Simulation summary

When wurtzite-structure GaN with 25% of its cation sites occupied by Sc (film orientation (0001), +1% biaxial strain, single quasi-random Ga$_{36}$Sc$_{12}$N$_{48}$ supercell, mono-domain) is calculated with DFT (PBEsol) (remark: not checked against measurements), the piezoelectric stress coefficient e$_{33}$ is 1.77 C/m2, the piezoelectric stress coefficient e$_{31}$ is -0.45 C/m2, the piezoelectric stress coefficient e$_{15}$ is -0.21 C/m2 and the e$_{31}$,eff of a substrate-clamped thin film is -1.29 C/m2. When an O vacancy occupied by two H in amorphous In-Ga-Zn oxide with In:Ga:Zn = 1:1:2 (averaged over sites) is calculated with HSE06 hybrid DFT (remark: a learned potential made the glass; not checked against measurements; in r2SCAN it would probably ionise first at some sites), the ΔE‡ of the lowest-barrier H hop among metals, defect charge 0 is 0.92 eV, the lowest one-step barrier height ΔE‡ for converting a pair of M–H species to H$_2$ (q = 0) is 1.24 eV and the lowest single-hop activation energy E$_a$ for hydroxyl formation by one of two metal-bound H, the other staying on a metal (charge 0) is 1.10 eV. We ran HSE06 on r²SCAN+rVV10 geometries on HfO$_2$:N in the monoclinic P21/c phase, N on 6.25% of the anion sublattice, compensating V_O on 3.12% of sites (unstrained Hf$_{32}$O$_{58}$N$_4$ supercell) (remark: not checked against measurements) and found that its computed band-gap energy (counting any defect levels) is 4.61 eV. When the product complex in the Ir(SiH$_3$)(CO)$_3$ + CH$_3$CHCH$_2$ silylation channel of the gas-phase Ir(CH$_2$CHCH$_2$)(CO)$_3$ + SiH$_4$ reaction (S = 0) is calculated with ωB97X-D3(BJ), the entropy relative to the separated reactants at 298 K and 1 bar is -138.9 J/(mol K) and the Hirshfeld charge of the first reactant fragment is 0.06 e. We ran r²SCAN+rVV10 on a single Ru adatom on the Ta(110) surface whose outermost layer is one-quarter Si (remark: not checked against measurements; the added element's arrangement is assumed) and found that its adatom–substrate atom exchange barrier is 0.741 eV. When gaseous Si(SiH3)Cl2 (name: dichloro(silyl)silicon) is calculated with ωB97M-V//ωB97X-D3(BJ) (remark: not checked against measurements), the VIE is 8.12 eV, the VEA is 1.69 eV, the AEA is 2.55 eV and the vertical electron detachment energy of the anion is 3.12 eV. When the gas-phase dissociation BMe2(AsH3)⁺ → BMe(AsH3)⁺ + CH3 is calculated with ωB97M-V//ωB97X-D3(BJ) (remark: not checked against measurements), the D(0 K) is 4.85 eV. When polar orthorhombic (Pca21) Hf0.5Zr0.5O2 with Al on 3.12% of the cation sites and F on 1.56% of the anion sites (stress-free, one quasi-random Zr16Hf15AlO63F cell, uniform polarization reversal with the polar and spacer layers swapping roles) is calculated with DFT-LDA (remark: the same calculation in r2SCAN+rVV10 missed its lab check; another path to the same state is lower; real films switch at far lower fields), the ideal coercive field from the steepest point of the switching energy profile, forward is 20.4 MV/cm and the intrinsic coercive field from the maximum slope of the switching path, backward is 17.6 MV/cm. We ran HSE06-D3(BJ)//r²SCAN+rVV10 on the etch reaction ZrF4(s) + 3 H(Me2amd)(g) → ZrF(Me2amd)3(g) + 3 HF(g) (Me2amd = N,N'-dimethylacetamidinate) of bulk ZrF4 (C2/c) (remark: only r2SCAN+rVV10 has a lab check's verdict) and found that its overall reaction energy, normalized per atom removed is 3.59 eV. We ran optB88-vdW//rev-vdW-DF2 on Co(CO)(NO)* → Co(CO)* + NO* on Co(0001) (remark: this method puts whole depositions too far uphill; a ligand is bound by another atom than usual) and found that its surface reaction energy ΔE, each adsorbate in its own cell is 0.22 eV. We ran optB88-vdW//rev-vdW-DF2 on the reaction SiH* → H* + Si* on Mo/Si-terminated tetragonal MoSi2(110) (remark: not checked against measurements) and found that its surface reaction energy ΔE, each adsorbate in its own cell is -0.04 eV. When SiF$_2$I$_2$ on the Si-terminated C49-TiSi$_2$(021) surface (a < c < b) is calculated with rev-vdW-DF2, the ΔE$_{ZPE}$ upon adsorption is 0.02 eV, the net charge of the adsorbed species by Bader analysis is -0.02 e, the work-function difference between the surface with and without the adsorbate, one adsorbate per 1.36 nm² is 0.08 eV and the ω$_{max}$ of the adsorbate (harmonic) is 914 cm-1.